First-principles data

When a Ga atom (with a share of the trapped electrons; neighbours O at 1.92, 1.94 and 1.97 Å; nearest metal Zn at 2.41 Å; 1.82 Å from the defect) at an O vacancy holding one H (charge -1; as H on metal; the missing O was bonded to 1 In, 1 Ga and 1 Zn; nearest metals Ga at 1.8 Å, Zn at 1.9 Å, Zn at 2.5 Å, In at 2.7 Å and Ga at 3.6 Å) in amorphous InGaZnO_x (In/Ga/Zn molar ratio 2/1/2) is calculated with LAK ΔSCF on r²SCAN geometries (remark: not checked against measurements; a learned potential made the glass; it may ionize in a larger cell; metals trap two of the electrons, and in HSE06 such forms are almost never as stable as charge +1; without the cell's charged background, about 0.2 eV higher per unit of positive charge), the Ga 2p chemical shift in binding energy, referenced to the average of all Ga sites in the defect-free film is -0.76 eV.